DFT results

Q: What does r2SCAN meta-GGA give for orthorhombic CuSrBaGeSi2 [Fmmm, orthorhombic]?
A: The theoretical energy band gap is 0.0 eV.

Task: estimate the HSE06 hybrid DFT result for monoclinic PaMnRbN3 [P2_1/m, monoclinic].
Answer: theoretical energy band gap 2.5 eV

Task: estimate the HSE06 hybrid DFT result for tetragonal Bi2GaIn [I-42d, tetragonal].
Answer: theoretical energy band gap 0.0 eV

Q: What does HSE06 hybrid DFT give for C13H18N4O3 [C2/c]?
A: The theoretical energy band gap is 4.4 eV.

Task: estimate the HSE06 hybrid DFT result for triclinic C24H36N2O6S2 [P-1, triclinic].
Answer: theoretical energy band gap 2.9 eV

Task: estimate the r2SCAN meta-GGA result for tetragonal AlZn2Rh4Zr [P4/mmm, tetragonal].
Answer: theoretical energy band gap 0.0 eV

Q: What does r2SCAN meta-GGA give for orthorhombic AgNaSe [Pnma, orthorhombic]?
A: The theoretical energy band gap is 0.4 eV.

Task: estimate the r2SCAN meta-GGA result for monoclinic In2RhCa3 [C2/c, monoclinic].
Answer: theoretical energy band gap 0.0 eV